Task: estimate the MACE-MPA-0 (machine-learned potential) result for a neutral vacant oxygen site (next to 1 Ta) in yttrium scandium tantalum oxide (YScTa$_{2}$O$_{8}$) (P2, monoclinic) (24-atom cell, from the pure elements).
Answer: formation energy E$_{f}$ 6.43 eV

Q: What does LDA give for a neutral vacant palladium site in L11 PtPd (R$\bar{3}$m, rhombohedral) (32-atom cell, Pd-rich) (remark: doubtful: it includes the strain energy of another functional's geometry)?
A: The formation energy E$_{f}$ is 1.31 eV.